Computed values

the Bethe-Salpeter equation (on r2SCAN's bands) gives CsNa2NbSe4 (I-42m) a total oscillator strength of the first bright exciton of 0.50 per nm³, a height of the lowest singlet exciton above the lowest triplet of 152.9 meV, a best-polarised oscillator strength of the first bright exciton of 1.5 per nm³, a binding energy of the lowest singlet exciton by the Bethe-Salpeter equation of 0.893 eV, a height of the first bright exciton above the lowest singlet of 232 meV and a separation of the lowest singlet from the first that isn't dark of 0.000 meV. the Bethe-Salpeter equation (on r2SCAN's bands) gives antiferroelectric NaCN (Pmmn) a total oscillator strength of the first bright exciton of 1.12 per nm³, a height of the lowest singlet exciton above the lowest triplet of 1334.1 meV, a binding energy of the lowest singlet exciton by the Bethe-Salpeter equation of 3.078 eV and a height of the first bright exciton above the lowest singlet of 0.000 meV. the Bethe-Salpeter equation (on r2SCAN's bands) predicts that Na4TiO4 (Cmcm) has a total oscillator strength of the first bright exciton of 0.29 per nm³, a height of the lowest singlet exciton above the lowest triplet of 184.8 meV, a best-polarised oscillator strength of the first bright exciton of 0.9 per nm³, a binding energy of the lowest singlet exciton by the Bethe-Salpeter equation of 1.466 eV, a height of the first bright exciton above the lowest singlet of 402 meV and a separation of the lowest singlet from the first that isn't dark of 188 meV. the Bethe-Salpeter equation (on r2SCAN's bands) gives KCaH3 (Pnma) a total oscillator strength of the first bright exciton of 2.74 per nm³, a height of the lowest singlet exciton above the lowest triplet of 293.1 meV, a best-polarised oscillator strength of the first bright exciton of 8.2 per nm³, a binding energy of the lowest singlet exciton by the Bethe-Salpeter equation of 1.114 eV and a height of the first bright exciton above the lowest singlet of 230 meV. the Bethe-Salpeter equation (on r2SCAN's bands) gives Na3VO3S (R3c) a total oscillator strength of the first bright exciton of 1.07 per nm³, a height of the lowest singlet exciton above the lowest triplet of 298.3 meV, a best-polarised oscillator strength of the first bright exciton of 3.2 per nm³, a binding energy of the lowest singlet exciton by the Bethe-Salpeter equation of 2.234 eV, a height of the first bright exciton above the lowest singlet of 385 meV and a separation of the lowest singlet from the first that isn't dark of 111 meV. the Bethe-Salpeter equation (on r2SCAN's bands) predicts that TlSe-type KInS2 (I4/mcm) has a total oscillator strength of the first bright exciton of 0.62 per nm³, a height of the lowest singlet exciton above the lowest triplet of 104.0 meV, a best-polarised oscillator strength of the first bright exciton of 0.9 per nm³, a binding energy of the lowest singlet exciton by the Bethe-Salpeter equation of 0.204 eV, a height of the first bright exciton above the lowest singlet of 0.000 meV and a separation of the lowest singlet from the first that isn't dark of 0.000 meV. the Bethe-Salpeter equation (on r2SCAN's bands) gives ScCl3 (R-3) a total oscillator strength of the first bright exciton of 2.50 per nm³, a height of the lowest singlet exciton above the lowest triplet of 52.0 meV, a binding energy of the lowest singlet exciton by the Bethe-Salpeter equation of 1.568 eV and a height of the first bright exciton above the lowest singlet of 141 meV. the Bethe-Salpeter equation (on r2SCAN's bands) predicts that Si(OH)2F2 (P21/c) has a total oscillator strength of the first bright exciton of 1.40 per nm³, a height of the lowest singlet exciton above the lowest triplet of 341.2 meV, a best-polarised oscillator strength of the first bright exciton of 4.2 per nm³, a binding energy of the lowest singlet exciton by the Bethe-Salpeter equation of 1.058 eV, a height of the first bright exciton above the lowest singlet of 651 meV and a separation of the lowest singlet from the first that isn't dark of 651 meV. the Bethe-Salpeter equation (on r2SCAN's bands) gives Rb2Ge2O5 (C2/c) a total oscillator strength of the first bright exciton of 0.29 per nm³, a height of the lowest singlet exciton above the lowest triplet of 248.0 meV, a best-polarised oscillator strength of the first bright exciton of 0.9 per nm³, a binding energy of the lowest singlet exciton by the Bethe-Salpeter equation of 1.210 eV, a height of the first bright exciton above the lowest singlet of 249 meV and a separation of the lowest singlet from the first that isn't dark of 20 meV.